Calculated properties

free-standing (101)-oriented anatase TiO2 film (I41/amd, 6 cation layers thick), 2×1 surface cell, unpassivated surfaces, 2 Al_Ti and 1 V_O per 39 Å² supercell, dopants in the first (outermost) cation layer by one-shot HSE06 on r²SCAN+rVV10 orbitals and geometries (remark: not checked against measurements) -> solution energy (taking up corundum and giving off rutile TiO2) 0.779 eV per Al
ZB GaAs, Si_Ga-v_Ga, charge -1, spin 1/2, about C1 symmetry, nucleus: Ga with 4 As at 2.46 to 2.49 Å, 5.87 Å from the atom with the most spin by DFT-HSE06 -> net spin on the atom (in its Voronoi cell) 0.026 electrons, net s spin on the atom (in its PAW sphere) 0.003 electrons, net p spin on the atom (in its PAW sphere) 0.018 electrons, net d spin on the atom (in its PAW sphere) 0.003 electrons
bare CoSi2(111), ending in a Si-Co-Si trilayer, ordered monolayer of the thiol C12H26S (R-SH → RS* + ½ H2, R = dodecyl), grafting density 5.47 molecules/nm², 2 per simulation cell by r²SCAN+rVV10 on rev-vdW-DF2 geometries (remark: this kind of calculation missed its lab check; such changes were mostly too negative) -> change in work function on coating -2.56 eV
α-cristobalite SiO2(101) with 4.9 single silanols per nm², band of the torsion of OH bonded to Si (one mode per cell) at the reacting site after the step O-HfCl3* + iPrOH → O-HfCl2(OiPr)* + HCl (earlier: HfCl4 binds at O-H and loses Cl as HCl), 1.6 nm² cell by r²SCAN+rVV10 (remark: not checked against measurements; the product may have lower forms) -> infrared intensity (per cell, field normal to the surface) 2.8 km/mol
OH-terminated α-Al2O3(0001) with 15.3 bridging OH nm⁻², band of the O-H stretch of OH bonded to two Al (the lower in wavenumber of 2 such; one mode per cell) at the reacting site before the step O-H* + RuCp2 → O-Ru(C5H5)* + CpH, computational cell 1.4 nm² in area by DFT-PBEsol (remark: not checked against measurements) -> infrared intensity (per cell, field normal to the surface) 6.8 km/mol
the reaction CH3CHCH2* → CH2CHCH2* + H* on Al/Rh-terminated RhAl(110) precovered with 5.9 Al(CH3) per nm², 1.01 nm² cell by rev-vdW-DF2 (remark: the layer rearranges into a higher form than its reference, and a lower one may exist) -> C-H distance in the transition state (breaking bond) 1.62 Å, magnitude of the transition state's imaginary frequency (rigid slab) 771 cm-1, net Bader charge on the adsorbate in the transition state -0.28 e, zero-point correction to the forward barrier -0.17 eV
hexagonal La2O3 in No. 164, F_O-Zr_La, charge -1, spin 1/2, on the O site with 6 La at a mean 2.73 Å, about C1 symmetry, nucleus: La with 7 O at 2.31 to 2.74 Å, 3.85 Å from the atom with the most spin by DD-PBE0 on HSE06 geometries (remark: the cell is far too small for this state; the isotropic part lacks core polarization) -> isotropic ¹³⁹La hyperfine coupling a 22.9 MHz, axial ¹³⁹La hyperfine coupling b (A∥ = a + 2b) -0.38 MHz
diffusion of the Si self-interstitial along the coincidence interface of Si-terminated NiSi2(111) with Ti-terminated TiN(111), periodic interface cell with 7:12 surface cells, 10.9° between the lattices, TiN strain -2.8% × -2.8% by RPBE (remark: the same calculation in r2SCAN missed its lab check; an idealized interface; the defect's lowest form includes an antisite, and might come apart) -> segregation energy from the same defect in bulk NiSi2 (negative if bound) -2.87 eV
amorphous In-Ga oxide (In:Ga = 1:5), Ga atom (neighbours O at 1.90, 1.90, 1.95 and 2.05 Å; H at 1.66 Å; nearest metal Ga at 2.86 Å; 1.66 Å from the defect) at an O vacancy holding two H (charge 0; as two H on metals; the missing O was bonded to 3 Ga; nearest metals Ga at 2.0 Å, Ga at 2.1 Å, Ga at 2.5 Å, Ga at 3.4 Å and In at 3.5 Å) by HSE06 ΔSCF on r²SCAN geometries (remark: not checked against measurements; a learned potential made the glass) -> core-level Ga 2p binding-energy shift (relative to its element's mean in the defect-free film) -0.26 eV
HCOOH(ads) on I-precovered Mo(110) with an I areal density of 5.3 × 10^14 cm⁻², slab area 1.12 × 10⁻¹⁴ cm² per cell by optB88-vdW//rev-vdW-DF2 (remark: the same calculation in rev-vdW-DF2 missed its lab check on clean surfaces) -> adsorption energy (negative if bound) -0.82 eV, change in adsorption energy from the clean surface (positive if weaker) 0.91 eV
O-vacancy defect near the interface of an amorphous HfO2 film on amorphous In2O3, z = 5.4 Å into a-HfO2 (z = 0 at interface 1), bonding neighbors: 2 Hf by DFT-HSE06 (remark: one site in one model; one charge is only metastable; this method missed its lab check; includes rebonding) -> vertical level above valence band of amorphous In2O3 (charge 0 to +1) 2.09 eV, relaxation energy after the vertical transition (charge 0 to +1) 0.88 eV, mass-weighted displacement ΔQ between the charge states (+1/0) 9.0 amu^½ Å
baddeleyite-type HfO2, Nb_Hf-Sc_Hf, charge +1, spin 1/2, about C1 symmetry, nucleus: O with 3 Hf at 2.05 to 2.20 Å, 2.61 Å from the atom with the most spin by PBEsol on HSE06 geometries -> isotropic ¹⁷O hyperfine coupling a -9.86 MHz, axial ¹⁷O hyperfine coupling b (A∥ = a + 2b) -16.3 MHz, quadrupole coupling eQVzz/h of ¹⁷O -1.89 MHz, net spin on the atom (in its Voronoi cell) 0.105 electrons
clean InN(11-20) surface, reaction Ga(C2H5)3(g) → Ga(C2H5)2* + C2H5* (dissociative adsorption; Ga(C2H5)2 goes to the N atom and C2H5 to the In atom) at two bonded surface atoms (bare In and bare N), slab model with a 1.40 nm² lateral cell by HSE06-D3(BJ)//r²SCAN+rVV10 (remark: not checked against measurements) -> adsorption energy before reaction (negative if bound) -2.53 eV, reaction energy (from the separated reactants to the product) -2.65 eV
amorphous In-Ga-Zn oxide (In:Ga:Zn = 2:1:3), O atom (bonded to 2 In and 2 Ga; 3.66 Å from the defect) at interstitial H (charge -1; as a hydroxyl; nearest metals Zn at 2.4 Å, Ga at 2.5 Å, Ga at 2.5 Å, Ga at 2.6 Å and Zn at 3.3 Å) by LAK on r²SCAN geometries (remark: such values missed their lab check; a learned potential made the glass; metals trap two of the electrons, and in HSE06 such forms are almost never as stable as charge +1; includes a lasting rearrangement of the glass) -> quadrupole coupling C_Q of ¹⁷O 3.73 MHz
gas-phase dissociative electron attachment e⁻ + Fe(acac) → Fe⁻ + acac, acac: acetylacetonato by CCSD(T)//ωB97X-D3(BJ) (remark: not checked against measurements; a ground state's spin is unsure) -> thermochemical threshold energy at 0 K 3.64 eV
lone Sb ad-atom directly on TaC(100), with no layer in between by r²SCAN+rVV10 (remark: not checked against measurements) -> adsorption energy from the free atom (negative if bound) -3.285 eV